DFT results

crystal  space group  functional  B<sub>0</sub> [GPa]
Be2AlF7  R-3  r²SCAN  28